When FH3K2Mg (No. 71) is calculated with PET-MAD-S 1.6+D3(BJ) (machine-learned potential), the ΔH_f is -1.14 eV atom⁻¹. We ran HSE on Ca2LiPd2 (No. 71) and found that its average volume per atom is 21.9 Å³/atom. We ran rev-vdW-DF2 on MgRu2Ta (No. 225) and found that its average volume per atom is 15.2 Å³/atom. When F2HNa3 (No. 71) ([001] axis strained uniaxially by +0.8%) is calculated with GGA-PBEsol (remark: without LO-TO splitting), the maximum zone-center phonon frequency (no LO-TO splitting) is 798 1/cm. When AgCuIn2Se2Te2 (No. 5) is calculated with r²SCAN, the a-axis lattice constant is 8.652 Å, the unit cell dimension b is 12.28 Å, the lattice constant c is 6.154 Å, the density is 5.804 g cm⁻³, the average nearest-neighbor distance ⟨d_NN⟩ is 2.558 Å and the angle β between the conventional lattice vectors a and c is 134.6 degrees. When PdV5 (No. 65) is calculated with MS-B86bl, the ΔH_f is -0.13 eV atom⁻¹. When Ni2Si2Zr (No. 139) (P = 7.5 GPa) is calculated with GGA-PBEsol, the stiffness matrix element C33 is 337.2 GPa, the stiffness matrix element C44 is 117.1 GPa, the isotropic Poisson ratio (VRH) is 0.304, the longitudinal sound speed in the polycrystalline material is 7.156 km/s, the transverse elastic wave velocity in the polycrystal is 3.798 km/s and the Debye temperature from elastic constants is 538.4 K. We ran r2SCAN+rVV10 on F4In2Sr (No. 139) and found that its lowest Γ-point phonon frequency excluding acoustic modes (imaginary reported as negative) is 57.52 1/cm. Experiment gives ClRb (Fm-3m) a band gap of 8.2 eV (NaCl type). We ran evGW0@r2SCAN on B1 ClRb and found that its calculated bandgap energy is 8.26 eV. We ran r²SCAN on BeCd2O3 (Imm2) and found that its lowest Γ-point phonon frequency excluding acoustic modes (imaginary reported as negative) is 66.32 1/cm. When AuHf2Mo (No. 225) is calculated with GGA-PBEsol, the calculated bandgap energy is 0.00 eV. We ran HSE on CuLaY2 (No. 123) and found that its calculated bandgap energy is 0.00 eV.